Relaxed structures from a DFT study of these cases:
- an O vacancy with added F near the interface of Al2O3 on In-terminated InAs(001)
- an O vacancy near the interface of Al2O3 on In-terminated InAs(001)

They can include metastable forms and reference structures, such as a clean host or a free molecule. Learned potentials proposed many of the starting structures, and made any amorphous part.

A periodic cell (Al62As40FH2In48O103, charge +1), relaxed in r2SCAN:
256
Lattice="12.2171 0 0 0 12.2171 0 -0.1269 -0.2775 28.9809" pbc="T T T"
In 3.278 5.445 0.012
O 10.15 10.044 0.01
In 2.69 0.191 0.334
In 8.959 6.118 0.549
In 6.309 8.729 0.514
In 11.946 9.034 0.505
In 6.165 2.994 0.605
In 9.216 11.851 0.645
As 1.387 4.175 1.435
As 4.445 7.305 1.645
As 1.472 10.571 1.773
As 10.74 1.341 1.898
As 4.423 1.478 1.864
As 7.41 10.585 2.002
As 7.566 4.561 2.12
As 10.647 7.393 2.068
In 0.09 5.786 3.237
In 3.012 8.953 3.205
In 2.867 2.992 3.326
In 9.168 2.922 3.379
In 9.064 9.017 3.399
In 0.031 12.051 3.435
In 5.906 12.139 3.448
In 5.919 6.024 3.477
As 1.517 7.424 4.796
As 1.495 1.401 4.941
As 7.58 1.391 4.876
As 4.431 4.423 4.926
As 10.731 4.404 4.891
As 7.536 7.513 4.942
As 4.454 10.471 4.874
As 10.642 10.529 4.896
In 6.045 2.914 6.399
In 9.128 5.94 6.358
In 12.173 8.939 6.351
In 6.035 9.035 6.449
In 2.99 12.033 6.421
In 9.091 12.049 6.401
In 12.155 2.872 6.47
In 2.985 5.983 6.453
As 4.538 1.355 7.926
As 7.607 4.421 7.924
As 10.638 7.446 7.928
As 1.45 10.494 7.918
As 10.601 1.345 7.958
As 1.47 4.425 7.961
As 4.565 7.459 7.976
As 7.574 10.544 7.968
In 2.998 2.878 9.444
In 3.037 9.019 9.429
In 12.133 12.02 9.447
In 9.093 2.882 9.481
In 6.105 5.923 9.497
In 12.146 5.915 9.478
In 9.094 8.966 9.453
In 6.067 12.091 9.483
As 1.528 7.454 10.912
As 1.444 1.363 10.97
As 4.562 4.339 10.995
As 10.677 4.336 11.03
As 10.615 10.502 10.981
As 4.514 10.575 10.985
As 7.565 1.39 11.054
As 7.615 7.443 11.051
In 3.042 5.922 12.428
In 0.056 9.017 12.403
In 9.185 5.882 12.546
In 6.026 9.024 12.49
In 2.927 12.052 12.497
In 9.128 12.067 12.512
In -0.026 2.828 12.612
In 5.98 2.82 12.637
As 10.962 7.332 13.889
As 4.378 7.548 13.976
As 7.566 10.574 14.025
As 1.247 10.726 14.023
As 1.634 4.359 14.071
As 7.586 4.354 14.063
As 4.476 1.174 14.193
As 10.667 1.249 14.182
H 7.996 7.498 14.483
In 9.4 9.034 15.048
In 6.548 6.522 15.064
In 2.872 9.335 15.428
In 8.808 2.537 15.456
In 2.999 2.732 15.636
In 0.118 5.808 15.603
In 5.946 11.795 15.762
In 11.869 11.901 15.992
O 7.219 1.309 16.124
O 4.676 10.021 16.225
O 11.03 9.965 16.248
O 10.824 5.148 16.705
O 6.691 7.846 16.682
O 1.388 6.782 17.045
O 1.366 0.149 17.218
Al 5.199 8.62 17.187
O 1.813 2.866 17.303
O 4.14 7.255 17.26
O 9.572 7.752 17.322
O 1.715 9.64 17.401
O 8.54 9.917 17.406
O 9.112 2.756 17.47
F 4.2 3.226 17.494
Al 9.686 5.983 17.646
O 11.362 1.271 17.722
O 8.086 5.303 17.829
Al 7.911 8.31 17.804
Al 10.511 9.313 17.795
Al 7.127 1.315 17.878
O 5.981 -0.025 17.976
Al 2.888 6.34 17.977
Al 0.807 1.65 18.063
Al 1.128 8.179 18.111
Al 1.894 11.135 18.346
O 8.567 0.564 18.612
Al 8.228 3.769 18.597
O 5.841 9.503 18.577
Al 9.988 1.752 18.722
Al 8.691 11.076 18.695
O 6.762 2.775 18.805
Al 2.947 3.131 18.82
O 10.443 10.774 18.835
O 11.79 8.49 18.869
O 2.588 4.918 19.034
Al 5.12 11.079 19.002
O 3.452 11.272 18.962
O 2.384 7.577 19.235
O 10.009 6.024 19.386
O 7.571 7.669 19.407
O 5.468 5.119 19.481
O 1.657 2.019 19.628
O 0.811 11.496 19.828
O 9.256 3.085 19.927
O 11.799 3.526 19.864
Al 6.327 6.479 19.952
O 8.042 10.185 20.014
O 4.189 2.642 20.119
Al 5.743 3.529 20.064
Al 11.249 11.519 20.187
O 10.649 0.959 20.32
Al 11.113 5.016 20.327
O 0.215 6.226 20.312
Al 6.555 9.13 20.305
O 5.23 7.813 20.388
Al 1.825 5.535 20.554
Al 11.582 7.828 20.568
Al 3.507 7.922 20.552
Al 9.037 6.62 20.792
O 5.55 10.695 20.776
Al 0.626 2.749 21.038
O 9.853 8.166 21.02
Al 1.63 -0.09 21.33
O 7.451 6.076 21.276
O 2.96 9.413 21.271
Al 9.983 2.288 21.364
O 3.006 6.5 21.463
Al 8.931 9.733 21.505
O 10.608 10.555 21.541
O 3.368 0.028 21.598
O 5.933 1.055 21.649
Al 4.205 1.635 21.626
O 6.683 3.575 21.59
O 1.586 4.162 21.659
O 10.149 5.495 21.757
O 0.271 8.296 21.962
O 7.333 8.821 22.01
Al 4.097 10.609 21.957
O 0.996 1.328 22.082
Al 6.595 11.731 22.291
O 11.317 2.822 22.396
O 0.856 10.943 22.407
O 8.291 11.204 22.369
O 8.766 1.734 22.49
Al 1.644 9.344 22.518
Al 7.02 2.163 22.617
Al 7.036 5.154 22.726
Al 3.957 6.4 22.943
O 3.876 2.642 22.98
O 5.218 5.17 22.956
O 4.769 7.91 23.143
Al 11.452 10.8 23.097
O 5.368 10.899 23.2
Al 1.372 4.576 23.397
Al 6.477 8.155 23.434
Al 8.972 0.205 23.526
O 10.866 0.246 23.515
O 8.499 4.462 23.49
O 0.029 5.659 23.465
Al -0.018 1.618 23.551
Al 10.325 5.22 23.56
O 3.009 10.401 23.622
O 7.123 0.575 23.812
Al -0.003 7.507 23.788
O 1.783 8.229 23.846
Al 4.791 3.739 23.919
O 2.767 5.553 24.032
O 7.151 6.614 24.015
O 6.402 2.918 24.184
O 11.531 9.416 24.179
O 0.958 3.114 24.272
O 10.38 6.896 24.261
Al 4.262 11.319 24.467
O 6.552 9.079 25.011
O 8.936 11.331 24.986
O 4.52 0.694 25.066
Al 8.328 3.639 25.063
Al 2.689 9.173 25.071
O 0.734 0.835 25.187
O 10.114 4.119 25.203
Al 6.493 1.285 25.361
O 4.524 4.566 25.533
Al 7.484 10.463 25.581
Al 3.364 5.939 25.705
O 0.318 7.526 25.675
Al 7.318 6.42 25.807
O 3.584 7.735 25.769
O 4.21 10.163 25.806
O 8.194 2.013 25.863
Al 1.307 2.422 25.858
Al 11.999 9.296 25.917
Al 10.456 6.965 26.016
O 1.455 10.123 26.033
O 7.284 4.635 26.152
Al 5.201 8.432 26.236
O 6.458 11.745 26.256
O 11.408 10.947 26.418
Al 0.726 11.769 26.416
O 8.758 7.13 26.503
Al 4.104 1.423 26.625
O 5.872 6.883 26.642
Al 9.723 11.169 26.59
O 5.651 2.279 26.697
O 2.786 2.444 26.677
Al 10.91 4.02 26.768
Al 5.68 4.079 26.771
O 10.732 8.482 26.948
O 0.174 3.102 26.985
O 2.262 5.639 27.044
O 11.374 5.709 27.001
O 8.427 9.975 26.972
Al 5.105 10.999 27.139
Al 0.732 6.587 27.151
Al 8.729 1.804 27.581
O 4.038 0.008 27.742
O 9.527 0.236 27.715
Al 9.108 8.583 27.797
O 5.493 9.42 27.762
O 10.05 2.933 27.872
O 0.986 0.385 27.978
H 9.078 5.045 28.052
O 5.019 4.268 28.398
O 0.936 7.572 28.523
O 7.544 1.601 28.814
In 11.92 2.06 28.79
O 8.037 7.741 28.966

A periodic cell (Al62As40FH2In48O103, charge -1), relaxed in r2SCAN:
256
Lattice="12.2171 0 0 0 12.2171 0 -0.1269 -0.2775 28.9809" pbc="T T T"
In 3.271 5.426 0.015
In 2.663 0.187 0.33
In 8.954 6.121 0.532
In 6.301 8.733 0.502
In 11.941 9.052 0.518
In 6.149 2.977 0.614
In 9.219 11.834 0.639
As 1.387 4.157 1.423
As 4.445 7.293 1.616
As 1.478 10.566 1.775
As 10.745 1.309 1.894
As 4.41 1.458 1.852
As 10.655 7.379 2.046
As 7.409 10.574 1.983
As 7.576 4.551 2.089
In 0.094 5.766 3.23
In 3.025 8.937 3.194
In 2.867 2.981 3.317
In 9.177 2.904 3.358
In 5.93 6.02 3.45
In 9.066 8.999 3.381
In 0.04 12.036 3.44
In 5.908 12.128 3.435
As 7.589 1.376 4.843
As 1.532 7.4 4.763
As 4.471 10.451 4.85
As 1.515 1.382 4.926
As 4.445 4.41 4.886
As 10.74 4.379 4.867
As 7.548 7.493 4.917
As 10.655 10.499 4.866
In 9.139 5.914 6.337
In -0.029 8.908 6.324
In 6.045 2.89 6.369
In 12.171 2.851 6.45
In 3.003 5.963 6.429
In 6.057 9.019 6.429
In 3.014 12.011 6.406
In 9.107 12.025 6.366
As 4.57 1.316 7.903
As 10.626 1.308 7.916
As 1.505 4.384 7.926
As 7.6 4.401 7.879
As 4.584 7.443 7.939
As 10.665 7.41 7.891
As 1.471 10.462 7.877
As 7.611 10.516 7.937
In 3.021 2.829 9.424
In 9.091 2.846 9.41
In -0.036 5.878 9.435
In 9.131 8.931 9.423
In 3.07 9.011 9.403
In 12.163 11.985 9.41
In 6.108 5.898 9.469
In 6.109 12.054 9.466
As 1.473 1.301 10.946
As 10.68 4.291 10.937
As 1.591 7.399 10.861
As 7.623 1.35 11.024
As 4.585 4.3 10.966
As 7.633 7.416 11.005
As 4.558 10.545 10.969
As 10.663 10.462 10.953
In 0.115 8.954 12.331
In 3.082 5.88 12.421
In 12.14 2.741 12.526
In 9.2 5.823 12.451
In 6.053 8.976 12.476
In 9.172 12.015 12.498
In 3.017 12.065 12.504
In 6.05 2.805 12.585
As 10.937 7.32 13.794
As 7.663 4.321 14.039
As 1.464 4.389 13.961
As 4.484 7.443 13.978
As 1.506 10.468 13.984
As 7.559 10.567 13.999
As 10.758 1.135 14.19
As 4.504 1.288 14.186
H 8.1 7.464 14.79
In 9.396 9.011 14.977
In 6.604 6.433 15.159
In 8.875 2.452 15.379
In 3.082 3.077 15.47
In 0.045 5.881 15.555
In 2.953 9.033 15.604
In 12.105 11.588 15.707
In 5.912 11.834 15.72
O 7.251 1.262 16.027
O 11.051 9.827 16.209
O 4.722 10.077 16.19
F 3.642 5.009 16.624
O 6.613 7.756 16.829
O 10.96 5.115 16.858
O 1.373 6.805 16.979
Al 5.235 8.75 17.226
O 1.194 0.083 17.27
O 3.9 7.644 17.26
O 2.374 2.616 17.381
O 8.925 2.662 17.433
O 9.617 7.691 17.354
O 8.574 9.839 17.435
O 1.706 9.635 17.545
Al 9.748 5.951 17.695
Al 2.944 6.211 17.721
Al 7.243 1.368 17.79
O 11.453 1.831 17.846
O 8.12 5.319 17.754
Al 7.961 8.21 17.803
Al 10.521 9.287 17.783
O 6.015 0.076 17.961
Al 0.912 1.684 17.972
Al 1.144 8.119 18.145
Al 1.858 11.152 18.429
Al 8.176 3.79 18.541
O 8.62 0.542 18.58
O 5.839 9.626 18.607
O 6.687 2.811 18.73
Al 8.714 11.058 18.672
Al 9.977 1.812 18.752
O 10.48 10.78 18.817
O 11.782 8.455 18.868
O 3.446 11.424 18.946
Al 2.898 3.175 18.996
O 2.556 4.914 19.018
Al 5.122 11.214 18.99
O 2.311 7.401 19.297
O 5.469 5.149 19.45
O 7.572 7.683 19.44
O 9.944 6.007 19.457
O 1.569 2.161 19.637
O 9.181 3.125 19.873
O 0.797 11.579 19.925
Al 6.295 6.522 19.976
O 8.042 10.229 20.019
O 4.205 2.665 20.097
Al 5.77 3.559 20.056
Al 11.21 11.579 20.196
O 0.15 6.209 20.333
O 5.206 7.874 20.344
Al 6.541 9.202 20.288
O 10.608 1 20.357
O 11.512 3.449 20.493
Al 11.028 5.079 20.484
Al 1.853 5.723 20.474
Al 3.483 7.957 20.513
Al 11.549 7.853 20.556
Al 8.97 6.673 20.84
O 5.528 10.784 20.779
O 9.834 8.198 21.029
Al 0.788 2.839 21.064
O 2.936 9.464 21.222
O 7.386 6.104 21.309
Al 10.058 2.454 21.392
Al 1.526 -0.007 21.461
O 3.042 6.562 21.491
Al 8.919 9.767 21.503
O 10.59 10.589 21.548
O 3.281 0.114 21.634
O 6.659 3.607 21.586
O 1.676 4.265 21.606
O 5.902 1.107 21.669
Al 4.205 1.672 21.65
O 10.034 5.544 21.847
O 0.273 8.332 21.91
Al 4.061 10.673 21.94
O 7.318 8.84 21.989
O 0.802 1.448 22.138
Al 6.58 11.777 22.284
O 8.739 1.712 22.363
O 8.257 11.202 22.385
Al 1.619 9.374 22.49
O 0.824 10.985 22.5
Al 7.043 2.21 22.622
Al 7.032 5.161 22.762
O 3.782 2.724 22.936
O 10.951 3.026 22.945
O 5.218 5.193 22.992
Al 3.98 6.448 22.962
Al 11.399 10.816 23.126
O 4.792 7.95 23.153
O 5.342 10.958 23.186
Al 1.454 4.623 23.379
O 0.088 5.664 23.383
Al 6.496 8.171 23.424
Al 8.957 0.243 23.483
O 10.823 0.265 23.534
O 8.426 4.355 23.534
Al 10.402 4.999 23.569
O 3.004 10.417 23.589
Al 12.041 1.748 23.676
O 7.131 0.616 23.804
Al -0.02 7.474 23.785
O 1.765 8.253 23.805
Al 4.738 3.756 23.922
O 2.804 5.606 24.048
O 7.173 6.628 24.006
O 6.292 2.88 24.18
O 11.473 9.388 24.155
O 1.029 3.189 24.296
O 10.426 6.766 24.272
Al 4.24 11.335 24.462
O 4.45 0.719 25.05
O 6.543 9.1 24.991
Al 2.65 9.191 25.046
O 8.912 11.358 24.968
Al 8.334 3.659 25.149
O 0.62 0.936 25.233
Al 6.461 1.313 25.344
O 10.055 4.186 25.346
O 4.479 4.543 25.552
Al 7.466 10.489 25.556
Al 3.388 5.974 25.732
O 0.36 7.546 25.656
Al 7.28 6.417 25.796
O 3.544 7.774 25.759
O 4.188 10.175 25.79
O 8.159 2.031 25.895
Al 1.288 2.498 25.895
Al 11.973 9.29 25.888
Al 10.414 6.918 26.006
O 1.421 10.171 25.973
O 7.23 4.64 26.172
Al 5.171 8.461 26.198
O 6.417 11.759 26.218
O 11.377 10.944 26.383
Al 0.674 11.801 26.399
O 8.717 7.122 26.485
Al 4.07 1.413 26.633
O 5.797 6.881 26.565
Al 9.696 11.173 26.569
O 5.62 2.259 26.707
O 2.754 2.434 26.735
Al 5.641 4.051 26.778
Al 10.873 4.07 26.89
O 10.695 8.467 26.881
O 8.399 9.98 26.946
O 0.153 3.161 27.029
O 2.266 5.667 27.051
O 11.387 5.754 27.051
Al 0.743 6.634 27.146
Al 5.09 11 27.13
Al 8.715 1.793 27.608
O 4.017 -0.005 27.736
O 9.51 0.228 27.704
O 5.489 9.419 27.734
Al 9.094 8.583 27.762
O 10.036 2.914 27.941
O 0.957 0.372 27.971
H 9.127 5.075 28.02
O 5.014 4.26 28.406
O 0.951 7.669 28.478
O 7.519 1.569 28.823
In 11.94 2.052 28.82
O 8.023 7.735 28.929
O 10.021 9.758 28.944

A periodic cell (Al62As40FH2In48O103, charge +1), relaxed in HSE06:
256
Lattice="12.2171 0 0 0 12.2171 0 -0.1269 -0.2775 28.9809" pbc="T T T"
In 3.297 5.47 0.031
O 10.168 10.025 0.03
In 2.706 0.193 0.331
In 6.321 8.763 0.508
In 6.163 3.037 0.638
In 8.962 6.146 0.57
In 11.956 9.027 0.552
In 9.274 11.826 0.655
As 1.414 4.19 1.458
As 4.474 7.323 1.657
As 1.491 10.578 1.787
As 10.759 1.348 1.899
As 4.434 1.481 1.868
As 7.439 10.594 2.008
As 7.58 4.584 2.145
As 10.647 7.398 2.105
In 3.026 8.955 3.214
In 2.882 2.986 3.336
In 0.097 5.784 3.251
In 9.173 2.917 3.38
In 9.067 9.023 3.427
In 0.045 12.055 3.438
In 5.921 12.139 3.441
In 5.931 6.038 3.495
As 1.534 7.416 4.798
As 1.512 1.393 4.944
As 7.59 1.384 4.876
As 4.443 4.423 4.926
As 10.74 4.39 4.892
As 4.478 10.468 4.871
As 10.661 10.531 4.901
As 7.547 7.513 4.962
In 12.187 8.927 6.342
In 6.046 2.901 6.391
In 9.139 5.924 6.356
In 3.007 12.019 6.414
In 9.103 12.043 6.401
In 12.165 2.856 6.465
In 2.995 5.972 6.458
In 6.045 9.033 6.459
As 4.555 1.331 7.921
As 7.601 4.41 7.908
As 10.662 7.423 7.914
As 1.468 10.476 7.905
As 10.617 1.33 7.955
As 1.491 4.39 7.954
As 4.564 7.462 7.977
As 7.597 10.532 7.971
In 3.006 2.833 9.441
In 9.082 2.864 9.448
In 9.12 8.939 9.435
In 3.043 9.02 9.441
In 12.149 11.99 9.428
In 6.098 5.909 9.478
In 12.167 5.885 9.454
In 6.082 12.07 9.483
As 1.556 7.406 10.893
As 1.458 1.304 10.972
As 7.588 1.369 11.039
As 4.568 4.31 10.97
As 10.67 4.31 10.983
As 7.624 7.422 11.014
As 10.652 10.463 10.965
As 4.526 10.574 10.997
In 3.055 5.872 12.423
In 0.073 8.948 12.373
In 12.133 2.749 12.543
In 9.187 5.855 12.491
In 6.04 8.987 12.46
In 9.139 12.015 12.477
In 2.98 12.072 12.547
In 6.012 2.822 12.606
As 10.88 7.361 13.863
As 4.446 7.473 13.935
As 7.636 4.332 14.034
As 1.449 4.382 13.979
As 1.468 10.475 14.01
As 7.522 10.586 13.979
As 10.713 1.141 14.163
As 4.455 1.312 14.216
H 8.018 7.502 14.627
In 9.349 9.087 15.036
In 6.573 6.474 15.084
In 8.83 2.45 15.375
In 2.981 3.029 15.549
In 0.02 5.87 15.569
In 2.955 9.052 15.611
In 12.072 11.649 15.733
In 5.881 11.832 15.721
O 7.213 1.26 16.012
O 11.024 9.886 16.212
O 4.747 10.041 16.158
F 3.592 4.959 16.631
O 10.882 5.092 16.783
O 6.625 7.707 16.804
O 1.348 6.758 16.991
O 3.885 7.611 17.167
Al 5.24 8.7 17.196
O 1.202 0.058 17.25
O 2.317 2.577 17.447
O 8.907 2.648 17.405
O 9.618 7.676 17.353
O 8.553 9.812 17.38
O 1.703 9.588 17.481
O 11.409 1.677 17.728
Al 9.725 5.921 17.698
Al 2.93 6.183 17.741
Al 7.212 1.329 17.779
O 8.106 5.286 17.805
Al 7.953 8.19 17.802
Al 10.549 9.252 17.781
O 5.998 0.02 17.926
Al 0.859 1.63 18.038
Al 1.164 8.085 18.148
Al 1.868 11.1 18.378
O 8.608 0.495 18.513
Al 8.143 3.739 18.545
O 5.857 9.564 18.578
Al 8.71 11.017 18.635
Al 9.963 1.762 18.683
O 6.651 2.762 18.717
O 10.466 10.73 18.806
O 11.814 8.451 18.875
O 3.454 11.331 18.896
Al 5.129 11.147 18.974
Al 2.796 3.125 19.095
O 2.535 4.878 19.051
O 2.377 7.388 19.249
O 9.962 6.003 19.447
O 7.591 7.648 19.437
O 5.476 5.11 19.452
O 1.456 2.122 19.701
O 9.117 3.001 19.846
O 0.817 11.512 19.869
Al 6.313 6.475 19.968
O 8.047 10.193 19.989
O 4.17 2.631 20.125
Al 5.744 3.517 20.057
O 11.49 3.485 20.222
Al 11.236 11.525 20.163
O 10.637 0.949 20.277
O 0.176 6.24 20.34
O 5.225 7.826 20.326
Al 6.553 9.16 20.282
Al 11.061 5.098 20.471
Al 1.83 5.637 20.519
Al 3.505 7.897 20.515
Al 11.564 7.86 20.58
Al 8.975 6.686 20.799
O 5.545 10.727 20.754
O 9.844 8.203 21.007
Al 0.545 2.778 21.199
O 2.964 9.401 21.233
Al 10.056 2.371 21.281
O 7.409 6.093 21.303
Al 1.61 -0.089 21.385
O 3.028 6.513 21.489
Al 8.929 9.763 21.48
O 10.615 10.564 21.531
O 3.36 0.032 21.59
O 5.943 1.08 21.641
O 6.672 3.589 21.576
O 1.549 4.226 21.649
Al 4.222 1.62 21.662
O 10.08 5.599 21.842
Al 4.104 10.604 21.937
O 0.267 8.308 21.965
O 7.332 8.836 21.987
O 1.012 1.331 22.156
Al 6.607 11.759 22.277
O 8.807 1.75 22.416
O 0.866 10.926 22.439
O 8.292 11.217 22.351
O 11.297 2.767 22.546
Al 1.658 9.332 22.502
Al 7.071 2.187 22.595
Al 7.033 5.165 22.753
O 3.878 2.662 22.972
O 5.222 5.181 22.982
Al 3.967 6.418 22.966
O 4.795 7.92 23.123
Al 11.452 10.777 23.093
O 5.381 10.92 23.174
Al 1.37 4.612 23.409
Al 6.494 8.165 23.422
Al 9 0.229 23.478
O 10.878 0.207 23.539
O 8.486 4.458 23.515
O 0.011 5.678 23.491
Al -0.026 1.591 23.621
Al 10.302 5.26 23.618
O 3.037 10.386 23.597
O 7.155 0.612 23.784
Al -0.009 7.528 23.82
O 1.778 8.241 23.844
Al 4.797 3.742 23.923
O 2.769 5.581 24.047
O 7.167 6.632 24.023
O 6.407 2.925 24.169
O 11.526 9.408 24.191
O 1.004 3.142 24.296
O 10.388 6.926 24.311
Al 4.281 11.309 24.45
O 4.509 0.686 25.047
O 6.557 9.095 24.997
O 8.927 11.358 24.966
Al 8.322 3.66 25.093
Al 2.676 9.186 25.068
O 0.702 0.873 25.235
Al 6.509 1.303 25.338
O 10.09 4.184 25.253
O 4.512 4.564 25.538
Al 7.494 10.473 25.567
Al 3.376 5.957 25.718
O 0.353 7.555 25.7
Al 7.313 6.434 25.817
O 3.585 7.755 25.754
O 4.21 10.167 25.796
O 8.197 2.035 25.873
Al 1.317 2.458 25.88
Al 11.995 9.308 25.928
O 1.449 10.155 26.025
Al 10.451 6.967 26.057
O 7.265 4.649 26.167
Al 5.201 8.452 26.216
O 6.457 11.752 26.226
O 11.399 10.959 26.436
Al 0.713 11.788 26.441
O 8.752 7.13 26.529
Al 4.11 1.408 26.608
O 5.855 6.899 26.621
Al 9.712 11.202 26.565
O 5.644 2.276 26.663
O 2.787 2.415 26.703
Al 10.916 4.047 26.799
Al 5.668 4.068 26.771
O 0.191 3.142 27.012
O 11.396 5.731 27.028
O 10.736 8.486 26.957
O 8.446 9.983 26.953
O 2.291 5.679 27.075
Al 5.113 11.006 27.118
Al 0.749 6.618 27.172
Al 8.726 1.823 27.595
O 4.048 0.003 27.738
O 9.48 0.233 27.725
O 5.504 9.433 27.748
Al 9.117 8.599 27.804
O 10.076 2.921 27.877
O 0.984 0.389 28.007
H 9.133 5.049 28.095
O 5.014 4.263 28.398
O 0.938 7.592 28.55
O 7.529 1.692 28.809
In 11.948 2.092 28.809
O 8.039 7.755 28.97
